Relaxed structures from a DFT study of these cases:
- dicarbonyl(cyclopentadienyl)(ethyl)ruthenium adsorbed on a full inhibitor layer of butanethiol (bound by BuSH → C4H9S* + ½ H2; 6.1 per nm²) on bare Cu(111)
- the reaction RuCpEt(CO)2 → Ru(C5H5)Et(CO)* + CO* (RuCpEt(CO)2 = dicarbonyl(cyclopentadienyl)(ethyl)ruthenium) at a full inhibitor layer of butanethiol (bound by BuSH → C4H9S* + ½ H2; 6.1 per nm²) on bare Cu(111)
- the reaction [C4H9S]* + RuCpEt(CO)2 → Et* + [C4H9S]Ru(C5H5)(CO)2 (RuCpEt(CO)2 = dicarbonyl(cyclopentadienyl)(ethyl)ruthenium) at a full inhibitor layer of butanethiol (bound by BuSH → C4H9S* + ½ H2; 6.1 per nm²) on bare Cu(111)
- dicarbonyl(cyclopentadienyl)(ethyl)ruthenium adsorbed on a full inhibitor layer of butanethiol (bound by BuSH → C4H9S* + ½ H2; 6.1 per nm²), less one molecule per cell, on bare Cu(111)
- the reaction RuCpEt(CO)2 → Ru(C5H5)Et(CO)* + CO* (RuCpEt(CO)2 = dicarbonyl(cyclopentadienyl)(ethyl)ruthenium) at a full inhibitor layer of butanethiol (bound by BuSH → C4H9S* + ½ H2; 6.1 per nm²), less one molecule per cell, on bare Cu(111)
- the reaction [C4H9S]* + RuCpEt(CO)2 → Et* + [C4H9S]Ru(C5H5)(CO)2 (RuCpEt(CO)2 = dicarbonyl(cyclopentadienyl)(ethyl)ruthenium) at a full inhibitor layer of butanethiol (bound by BuSH → C4H9S* + ½ H2; 6.1 per nm²), less one molecule per cell, on bare Cu(111)

They can include metastable forms and reference structures, such as a clean host or a free molecule. Learned potentials proposed many of the starting structures, and made any amorphous part.

A slab (C41Cu108H82O2RuS8), relaxed in r2SCAN+rVV10 with the first 54 atoms held:
242
Lattice="13.0813 0 0 -6.5407 11.3288 0 0 0 32.5" pbc="T T F"
Cu 2.907 0 6
Cu 7.267 0 6
Cu 11.628 0 6
Cu 0.727 1.259 6
Cu 5.087 1.259 6
Cu 9.448 1.259 6
Cu -1.454 2.518 6
Cu 2.907 2.518 6
Cu 7.267 2.518 6
Cu 0.727 3.776 6
Cu 5.087 3.776 6
Cu 9.448 3.776 6
Cu -1.454 5.035 6
Cu 2.907 5.035 6
Cu 7.267 5.035 6
Cu -3.634 6.294 6
Cu 0.727 6.294 6
Cu 5.087 6.294 6
Cu -1.454 7.553 6
Cu 2.907 7.553 6
Cu 7.267 7.553 6
Cu -3.634 8.811 6
Cu 0.727 8.811 6
Cu 5.087 8.811 6
Cu -5.814 10.07 6
Cu -1.453 10.07 6
Cu 2.907 10.07 6
Cu 1.454 0 8.056
Cu 5.814 0 8.056
Cu 10.174 0 8.056
Cu -0.727 1.259 8.056
Cu 3.634 1.259 8.056
Cu 7.994 1.259 8.056
Cu 1.454 2.518 8.056
Cu 5.814 2.518 8.056
Cu 10.174 2.518 8.056
Cu -0.727 3.776 8.056
Cu 3.634 3.776 8.056
Cu 7.994 3.776 8.056
Cu -2.907 5.035 8.056
Cu 1.454 5.035 8.056
Cu 5.814 5.035 8.056
Cu -0.727 6.294 8.056
Cu 3.634 6.294 8.056
Cu 7.994 6.294 8.056
Cu -2.907 7.553 8.056
Cu 1.454 7.553 8.056
Cu 5.814 7.553 8.056
Cu -5.087 8.811 8.056
Cu -0.727 8.811 8.056
Cu 3.634 8.811 8.056
Cu -2.907 10.07 8.056
Cu 1.454 10.07 8.056
Cu 5.814 10.07 8.056
Cu 2.169 1.246 10.141
Cu 6.528 1.243 10.135
Cu 10.885 1.244 10.139
Cu -0.01 2.501 10.074
Cu 4.356 2.521 10.115
Cu 8.717 2.521 10.105
Cu 2.183 3.747 10.093
Cu 6.521 3.744 10.105
Cu 10.891 3.746 10.097
Cu -0.035 5.023 10.081
Cu 4.354 5.023 10.101
Cu 8.72 5.024 10.104
Cu -2.192 6.302 10.096
Cu 2.182 6.299 10.091
Cu 6.519 6.301 10.104
Cu -0.008 7.544 10.076
Cu 4.357 7.523 10.115
Cu 8.718 7.525 10.104
Cu -2.192 8.803 10.137
Cu 2.17 8.802 10.138
Cu 6.53 8.805 10.133
Cu -4.361 10.062 10.092
Cu 0.002 10.063 10.103
Cu 4.363 10.065 10.094
Cu -2.178 11.313 10.095
Cu 2.181 11.314 10.096
Cu 6.543 11.312 10.103
Cu 5.089 1.276 12.146
Cu -1.435 2.567 12.147
Cu 0.722 3.801 12.086
Cu -1.448 5.027 12.11
Cu 2.86 5.025 12.099
Cu 7.279 5.025 12.062
Cu 0.723 6.249 12.086
Cu -1.434 7.485 12.15
Cu -3.626 8.786 12.145
Cu 5.089 8.774 12.14
Cu -5.807 10.116 12.142
Cu -1.444 10.114 12.149
Cu 2.912 10.116 12.133
Cu -3.629 11.264 12.133
Cu 0.734 11.262 12.143
Cu 0.723 1.287 12.159
Cu 9.452 1.267 12.154
Cu 2.871 2.598 12.187
Cu 7.266 2.581 12.159
Cu 5.086 3.777 12.201
Cu 9.468 3.753 12.18
Cu -3.612 6.297 12.186
Cu 5.087 6.27 12.205
Cu 2.872 7.452 12.183
Cu 7.266 7.468 12.154
Cu 0.726 8.766 12.157
Cu 5.095 11.263 12.151
S 3.557 1.239 13.885
S 7.913 1.257 13.902
S 12.264 1.253 13.92
S -0.805 8.794 13.922
S 3.556 8.803 13.878
S 7.927 8.79 13.892
S 10.004 5.017 14.033
S 4.974 5.02 14.107
H -0.918 4.137 14.718
H 7.167 4.163 14.681
H -0.936 5.913 14.737
H 7.13 5.931 14.726
C -1.499 5.016 15.012
C 6.582 5.027 15.011
H 5.223 7.73 15.221
H -3.308 9.533 15.247
H 5.41 9.497 15.241
H 1.025 0.448 15.251
H 5.373 0.499 15.274
H 9.748 0.519 15.274
H 0.889 2.209 15.333
H 5.224 2.269 15.26
H 9.555 2.282 15.319
H -3.493 7.769 15.288
H 0.908 7.8 15.301
C 4.691 8.679 15.332
H 1.05 9.561 15.255
C 0.323 1.275 15.382
C 4.67 1.332 15.358
C 9.022 1.329 15.383
C -4.029 8.72 15.36
C 0.345 8.735 15.375
C -1.813 5.002 16.494
C 6.371 4.983 16.512
H 12.022 0.215 16.628
H 7.662 0.254 16.648
H 3.25 0.361 16.638
C 3.857 1.275 16.637
H 3.168 7.929 16.645
C 3.901 8.744 16.624
C -4.83 8.834 16.642
H -5.374 9.787 16.648
C -0.483 1.148 16.661
C 8.211 1.204 16.659
H 7.452 1.994 16.694
H 11.861 1.958 16.714
H 3.155 2.116 16.659
H 10.691 4.103 16.741
H -2.461 5.853 16.736
H -1.189 8.031 16.705
H 7.486 8.05 16.668
C -0.445 8.836 16.665
H 3.328 9.679 16.652
H -1.015 9.773 16.664
H 5.826 4.072 16.785
H 5.732 5.818 16.824
H 8.346 4.226 16.883
H 8.226 5.962 16.969
H 0.084 4.202 17.138
H 0.025 5.948 17.085
C 7.706 5.038 17.246
C -0.559 5.063 17.357
H 1.167 0.399 17.821
H 5.466 0.491 17.837
H 9.883 0.525 17.832
H 5.341 7.707 17.84
H 5.56 9.441 17.807
H -3.178 9.513 17.845
H 1.216 9.55 17.833
C 0.386 1.16 17.915
C 4.731 1.302 17.888
C 9.085 1.273 17.909
H 5.309 2.232 17.908
H 9.588 2.248 17.942
H -3.411 7.78 17.869
H 0.976 7.823 17.932
C -3.95 8.736 17.884
C 4.796 8.657 17.856
C 0.441 8.779 17.907
H 0.913 2.12 17.988
O 3.012 5.178 18.588
C 7.559 4.948 18.756
C -0.905 5.101 18.839
H 7.12 3.991 19.046
H -1.404 4.177 19.147
H 6.899 5.734 19.138
H -1.592 5.925 19.052
H 5.584 11.286 19.124
H 7.836 0.064 19.208
H 3.34 0.253 19.186
C -0.422 0.909 19.182
C 8.301 1.053 19.196
C 3.917 1.182 19.169
H 3.249 7.989 19.207
C 4.008 8.771 19.151
C -4.742 8.855 19.179
C -0.347 8.963 19.197
H 3.488 9.731 19.221
H -5.271 9.811 19.232
H -0.861 9.929 19.21
H 11.91 1.69 19.335
H 7.502 1.791 19.303
H 3.21 2.013 19.254
H 8.522 5.041 19.264
H 7.59 8.063 19.253
H -1.11 8.188 19.303
H -0.019 5.238 19.463
C 2.811 5.146 19.723
H 4.652 8.679 20.029
H 0.217 0.871 20.068
H 8.945 1.127 20.075
H 4.56 1.196 20.052
H -4.091 8.785 20.054
H 0.303 8.917 20.073
H 5.199 3.7 20.422
H 0.364 3.11 20.698
H 4.978 6.09 21.236
C 5.356 3.984 21.465
Ru 2.472 5.06 21.54
H 2.679 2.058 21.599
C 0.889 3.411 21.59
H 6.436 4.12 21.603
C 2.345 6.898 21.672
C 4.6 5.251 21.823
O 2.221 8.036 21.809
C 2.125 2.861 22.059
H 5.056 3.132 22.08
H -0.408 5.026 22.406
C 0.482 4.422 22.489
H 4.739 5.509 22.876
C 2.466 3.54 23.26
C 1.47 4.51 23.525
H 3.354 3.373 23.85
H 1.448 5.183 24.367

A slab (C41Cu108H82O2RuS8), relaxed in r2SCAN+rVV10 with the first 54 atoms held:
242
Lattice="13.0813 0 0 -6.5407 11.3288 0 0 0 32.5" pbc="T T F"
Cu 2.907 0 6
Cu 7.267 0 6
Cu 11.628 0 6
Cu 0.727 1.259 6
Cu 5.087 1.259 6
Cu 9.448 1.259 6
Cu -1.454 2.518 6
Cu 2.907 2.518 6
Cu 7.267 2.518 6
Cu 0.727 3.776 6
Cu 5.087 3.776 6
Cu 9.448 3.776 6
Cu -1.454 5.035 6
Cu 2.907 5.035 6
Cu 7.267 5.035 6
Cu -3.634 6.294 6
Cu 0.727 6.294 6
Cu 5.087 6.294 6
Cu -1.454 7.553 6
Cu 2.907 7.553 6
Cu 7.267 7.553 6
Cu -3.634 8.811 6
Cu 0.727 8.811 6
Cu 5.087 8.811 6
Cu -5.814 10.07 6
Cu -1.453 10.07 6
Cu 2.907 10.07 6
Cu 1.454 0 8.056
Cu 5.814 0 8.056
Cu 10.174 0 8.056
Cu -0.727 1.259 8.056
Cu 3.634 1.259 8.056
Cu 7.994 1.259 8.056
Cu 1.454 2.518 8.056
Cu 5.814 2.518 8.056
Cu 10.174 2.518 8.056
Cu -0.727 3.776 8.056
Cu 3.634 3.776 8.056
Cu 7.994 3.776 8.056
Cu -2.907 5.035 8.056
Cu 1.454 5.035 8.056
Cu 5.814 5.035 8.056
Cu -0.727 6.294 8.056
Cu 3.634 6.294 8.056
Cu 7.994 6.294 8.056
Cu -2.907 7.553 8.056
Cu 1.454 7.553 8.056
Cu 5.814 7.553 8.056
Cu -5.087 8.811 8.056
Cu -0.727 8.811 8.056
Cu 3.634 8.811 8.056
Cu -2.907 10.07 8.056
Cu 1.454 10.07 8.056
Cu 5.814 10.07 8.056
Cu 2.171 1.241 10.116
Cu 6.531 1.235 10.13
Cu 10.897 1.246 10.133
Cu -0.014 2.501 10.06
Cu 4.366 2.513 10.084
Cu 8.713 2.513 10.08
Cu 2.189 3.748 10.074
Cu 6.544 3.749 10.1
Cu 10.89 3.778 10.113
Cu -0.019 5.043 10.094
Cu 4.38 5.03 10.095
Cu 8.686 5.033 10.112
Cu -2.197 6.292 10.102
Cu 2.187 6.295 10.054
Cu 6.529 6.301 10.097
Cu 4.342 7.545 10.138
Cu 8.721 7.53 10.114
Cu -0.011 7.552 10.099
Cu -2.204 8.803 10.138
Cu 6.521 8.806 10.136
Cu 0.008 10.044 10.133
Cu -4.371 10.058 10.107
Cu 4.354 10.073 10.119
Cu -2.178 11.3 10.083
Cu 2.182 11.309 10.1
Cu 6.536 11.301 10.118
Cu 2.155 8.805 10.178
Cu 0.753 3.777 12.044
Cu 5.083 1.242 12.127
Cu 0.753 1.283 12.125
Cu 9.466 1.278 12.12
Cu -1.456 2.611 12.124
Cu 2.909 2.57 12.136
Cu 5.089 3.713 12.136
Cu 9.383 3.764 12.112
Cu 2.931 5.019 12.055
Cu 0.766 6.231 12.108
Cu -1.463 7.517 12.136
Cu 7.271 7.489 12.134
Cu -1.448 10.103 12.143
Cu -3.626 11.259 12.121
Cu 7.255 2.545 12.155
Cu 7.211 5.032 12.153
Cu -1.359 5.07 12.178
Cu 5.07 6.34 12.183
Cu 9.443 6.262 12.179
Cu 2.879 7.496 12.227
Cu -3.632 8.77 12.187
Cu 5.112 8.808 12.176
Cu -5.804 10.107 12.183
Cu 2.888 10.114 12.181
Cu 0.73 11.272 12.158
Cu 5.081 11.293 12.199
Cu 0.711 8.749 12.364
C 1.403 7.195 13.615
S -0.681 1.319 13.875
S 3.543 1.251 13.882
S 8.048 1.328 13.908
S -2.785 4.988 13.914
S 5.612 4.998 13.944
S 7.957 8.837 13.951
S -0.957 9.068 14.047
S 3.821 9.118 13.987
H 1.9 3.952 14.07
O 1.47 7.174 14.806
H 5.638 0.883 15.015
H 7.781 4.616 14.975
H 9.777 2.518 15.099
C 1.715 4.024 15.134
H 9.966 0.764 15.223
H 5.037 2.502 15.245
H -0.408 4.678 15.219
C 4.749 1.45 15.274
C 9.251 1.581 15.301
H 1.205 1.679 15.311
C 6.871 5.121 15.307
H 1.09 9.351 15.328
H 5.219 10.571 15.267
H -5.877 11.325 15.337
C 0.333 1.034 15.397
C -2.796 6.046 15.434
H 7.066 6.191 15.4
H -3.694 6.663 15.381
H -1.92 6.697 15.365
H -3.232 8.78 15.431
H -3.96 10.381 15.371
H 0.057 10.769 15.412
C -4.179 9.317 15.476
C 4.74 9.623 15.496
C 0.061 9.683 15.469
H 5.508 8.863 15.62
C 0.481 4.385 15.76
H 3.68 3.523 15.996
C 2.655 3.786 16.158
Ru 2.111 5.856 16.394
C 3.787 6.548 16.518
C 4.139 1.016 16.602
H 3.06 1.198 16.588
C 8.511 1.603 16.622
H -0.846 2.336 16.623
H 7.777 2.409 16.593
H 6.42 3.451 16.574
H -1.948 4.487 16.65
C 6.302 4.533 16.59
H 5.23 4.707 16.614
H 7.942 0.675 16.738
H 11.748 0.665 16.697
C -0.46 1.316 16.655
H 9.392 4.57 16.697
C -2.786 5.187 16.684
O 4.868 6.954 16.664
H 7.846 7.934 16.737
H 3.127 8.856 16.686
C -4.962 8.996 16.734
H 7.173 9.543 16.737
C 3.823 9.697 16.711
H 3.203 10.595 16.653
H -2.282 11.264 16.708
C -0.522 9.179 16.776
H -1.611 9.277 16.751
H -0.31 8.111 16.87
C 0.648 4.333 17.155
C 2.016 3.99 17.433
H 10 2.705 17.731
H 4.544 2.796 17.736
H 6.996 6.197 17.747
H 5.819 1.617 17.827
H 1.308 1.709 17.793
C 4.73 1.725 17.819
C 9.403 1.797 17.844
H 10.12 0.978 17.905
C 0.395 1.121 17.903
H -0.098 4.577 17.895
C 6.903 5.115 17.867
C -2.71 6.037 17.948
H -1.84 6.701 17.878
H 1.724 8.052 17.905
H -0.295 10.995 17.877
H 0.717 0.078 17.961
H 7.914 4.73 18.016
H -3.588 6.688 17.985
H -3.228 8.793 17.986
C -4.182 9.325 18.004
C 4.602 9.669 18.029
C 0.011 9.952 17.981
H 1.105 9.961 17.962
H -3.932 10.389 18.011
H 5.368 10.446 18.015
C 1.597 6.992 18.119
H 5.14 8.72 18.091
H 0.526 6.83 18.269
H 2.446 3.806 18.406
H 5.045 5.212 18.972
C 4.153 1.224 19.136
C 8.597 1.862 19.134
H 7.916 2.716 19.131
C 6.059 4.825 19.102
H 3.068 1.355 19.164
C -0.302 1.514 19.198
H -0.633 2.555 19.163
C -2.632 5.232 19.239
H 4.359 0.164 19.287
H 7.991 0.962 19.266
H 5.982 3.754 19.298
H -1.757 4.578 19.255
H 3.413 6.782 19.304
H 7.886 7.903 19.295
C -4.94 8.967 19.275
H 2.964 9.077 19.327
C -0.473 9.416 19.323
C 3.736 9.843 19.27
H 3.236 10.812 19.286
H 11.897 0.899 19.388
H 9.571 4.597 19.371
C 2.335 6.629 19.399
H -1.564 9.359 19.356
H 7.206 9.527 19.352
H -0.084 8.415 19.512
H 2.18 5.585 19.678
H 4.576 1.769 19.984
H 9.248 1.958 20.007
H 6.486 5.294 19.992
H 0.367 1.405 20.055
H -2.565 5.892 20.106
H -0.15 10.061 20.143
H -4.345 9.185 20.165
H 4.34 9.769 20.178
H 1.997 7.233 20.252

A slab (C41Cu108H82O2RuS8), relaxed in r2SCAN+rVV10 with the first 54 atoms held:
242
Lattice="13.0813 0 0 -6.5407 11.3288 0 0 0 32.5" pbc="T T F"
Cu 2.907 0 6
Cu 7.267 0 6
Cu 11.628 0 6
Cu 0.727 1.259 6
Cu 5.087 1.259 6
Cu 9.448 1.259 6
Cu -1.454 2.518 6
Cu 2.907 2.518 6
Cu 7.267 2.518 6
Cu 0.727 3.776 6
Cu 5.087 3.776 6
Cu 9.448 3.776 6
Cu -1.454 5.035 6
Cu 2.907 5.035 6
Cu 7.267 5.035 6
Cu -3.634 6.294 6
Cu 0.727 6.294 6
Cu 5.087 6.294 6
Cu -1.454 7.553 6
Cu 2.907 7.553 6
Cu 7.267 7.553 6
Cu -3.634 8.811 6
Cu 0.727 8.811 6
Cu 5.087 8.811 6
Cu -5.814 10.07 6
Cu -1.453 10.07 6
Cu 2.907 10.07 6
Cu 1.454 0 8.056
Cu 5.814 0 8.056
Cu 10.174 0 8.056
Cu -0.727 1.259 8.056
Cu 3.634 1.259 8.056
Cu 7.994 1.259 8.056
Cu 1.454 2.518 8.056
Cu 5.814 2.518 8.056
Cu 10.174 2.518 8.056
Cu -0.727 3.776 8.056
Cu 3.634 3.776 8.056
Cu 7.994 3.776 8.056
Cu -2.907 5.035 8.056
Cu 1.454 5.035 8.056
Cu 5.814 5.035 8.056
Cu -0.727 6.294 8.056
Cu 3.634 6.294 8.056
Cu 7.994 6.294 8.056
Cu -2.907 7.553 8.056
Cu 1.454 7.553 8.056
Cu 5.814 7.553 8.056
Cu -5.087 8.811 8.056
Cu -0.727 8.811 8.056
Cu 3.634 8.811 8.056
Cu -2.907 10.07 8.056
Cu 1.454 10.07 8.056
Cu 5.814 10.07 8.056
Cu 2.163 1.252 10.136
Cu 6.525 1.254 10.119
Cu 10.895 1.252 10.125
Cu -0.009 2.504 10.069
Cu 4.353 2.511 10.091
Cu 8.71 2.507 10.089
Cu 2.19 3.747 10.096
Cu 6.545 3.748 10.108
Cu 10.896 3.775 10.1
Cu -0.013 5.042 10.118
Cu 4.377 5.029 10.101
Cu 8.7 5.033 10.112
Cu -2.189 6.288 10.1
Cu 2.18 6.29 10.087
Cu 6.531 6.291 10.099
Cu -0.003 7.539 10.104
Cu 4.362 7.531 10.115
Cu 8.722 7.531 10.111
Cu -2.198 8.803 10.122
Cu 2.165 8.799 10.147
Cu 6.524 8.808 10.134
Cu -4.37 10.06 10.097
Cu -0.002 10.058 10.087
Cu 4.357 10.071 10.106
Cu -2.187 11.316 10.085
Cu 2.185 11.313 10.105
Cu 6.542 11.31 10.116
Cu 5.094 1.263 12.138
Cu 9.493 1.282 12.149
Cu -1.435 2.608 12.118
Cu 5.08 3.729 12.121
Cu 0.766 3.778 12.079
Cu 9.428 3.758 12.094
Cu 2.934 5 12.09
Cu 7.265 5.018 12.145
Cu -1.463 7.516 12.12
Cu 7.256 7.5 12.121
Cu -1.474 10.134 12.116
Cu -3.656 11.294 12.115
Cu 0.71 11.304 12.097
Cu 0.731 1.289 12.167
Cu 7.268 2.534 12.197
Cu 2.9 2.557 12.207
Cu -1.377 5.054 12.182
Cu 0.775 6.246 12.161
Cu 5.081 6.306 12.205
Cu 9.444 6.29 12.174
Cu 2.901 7.474 12.161
Cu -3.623 8.794 12.163
Cu 0.709 8.815 12.192
Cu 5.09 8.799 12.157
Cu -5.815 10.103 12.182
Cu 2.882 10.124 12.164
Cu 5.09 11.29 12.157
S 3.707 1.276 13.942
S 12.29 1.255 13.9
S -2.775 5.143 13.944
C 1.046 6.751 13.882
S -5.052 8.886 13.943
S 3.617 8.912 13.898
S -0.866 9.046 13.937
S 8.147 1.378 13.952
S 5.878 5.056 13.955
H 2.195 3.49 14.682
H 7.985 5.517 15.026
O 1.18 6.942 15.026
H 5.034 10.417 15.057
H 5.774 1.516 15.165
H -0.309 4.246 15.205
H 1.138 9.528 15.2
H 10.025 1.989 15.321
H 8.816 3.276 15.275
C 6.954 5.654 15.35
H -2.984 7.099 15.33
H -3.104 9.177 15.322
H -0.045 10.833 15.295
C 0.156 0.835 15.433
H 1.096 1.385 15.384
C 4.743 1.785 15.402
C 8.956 2.202 15.404
H 4.69 2.876 15.426
C -2.4 6.184 15.431
H -1.342 6.449 15.387
H 6.753 6.721 15.416
C -4.14 9.502 15.438
C 4.603 9.465 15.353
C 0.081 9.751 15.362
H -4.146 10.591 15.382
H -6.169 11.098 15.366
H 5.398 8.732 15.471
C 1.786 3.691 15.662
C 0.458 4.079 15.954
O 4.609 6.803 16.405
C 3.536 6.388 16.538
H 4.418 0.061 16.647
H -0.985 2.212 16.617
H 5.573 4.656 16.649
H 2.973 8.818 16.61
C 3.742 9.596 16.597
H 3.207 10.55 16.551
H 8.425 0.603 16.733
H 11.547 0.56 16.738
C 4.237 1.14 16.683
C -0.636 1.18 16.68
H 3.15 1.257 16.732
C 8.36 1.693 16.701
H 7.294 1.929 16.719
H 7.185 3.994 16.706
H -2.231 4.461 16.698
C 6.628 4.933 16.651
H 9.272 5.187 16.694
C -2.745 5.427 16.698
Ru 1.866 5.701 16.726
H 8.336 7.879 16.704
C -4.783 8.973 16.705
C -0.425 9.209 16.687
H 7.234 9.233 16.716
H -1.516 9.268 16.711
H -0.17 8.151 16.785
C 2.492 3.696 16.906
H 3.533 3.483 17.043
C 0.301 4.244 17.358
H 6.472 6.774 17.743
H -0.048 11.066 17.654
H 1.149 1.566 17.789
C 0.149 10.013 17.849
H 5.454 10.137 17.784
C 0.222 1.004 17.928
H 10.094 2.004 17.935
C 9.034 2.278 17.94
H 5.001 2.806 17.856
H 9.009 3.37 17.888
H -0.603 4.491 17.88
C 6.896 5.78 17.895
H -1.349 6.534 17.901
C 4.563 9.516 17.884
H 1.238 9.919 17.851
H -4.108 10.601 17.936
C 4.861 1.726 17.958
C 1.576 4.013 17.968
H 7.97 5.93 18.026
C -2.398 6.226 17.953
H -2.978 7.152 17.952
H 4.927 8.493 18.007
H -3.067 9.208 17.977
C -4.116 9.51 17.968
H -6.022 11.285 18.013
H 5.867 1.336 18.091
H 1.584 7.984 18.117
C 1.604 6.942 18.431
H 0.606 6.704 18.817
H 1.785 3.998 19.025
H 3.484 10.997 19.022
H 3.042 1.856 19.135
H 5.22 5.054 19.054
C 3.788 9.954 19.115
C -0.447 1.442 19.222
C 4.048 1.435 19.212
C 8.388 1.828 19.245
H -0.74 2.493 19.177
C 6.303 5.17 19.156
H 3.63 7.054 19.229
C -4.792 9.031 19.246
C -0.406 9.639 19.216
H 8.309 0.741 19.301
H 7.378 2.227 19.344
H -2.103 4.532 19.3
C -2.646 5.48 19.261
H 8.325 7.942 19.328
H 7.237 9.325 19.272
H 2.886 9.358 19.256
H -1.489 9.769 19.252
H 3.943 0.361 19.375
H 11.737 0.857 19.428
H 6.727 4.185 19.363
H 9.378 5.242 19.399
C 2.624 6.77 19.549
H -0.187 8.6 19.464
H 2.686 5.736 19.896
H 6.486 5.801 20.03
H 4.39 9.86 20.022
H 0.027 10.268 19.999
H 0.229 1.321 20.072
H 4.526 1.86 20.098
H 8.964 2.168 20.109
H -2.327 6.08 20.116
H -4.306 9.448 20.131
H 2.377 7.383 20.425
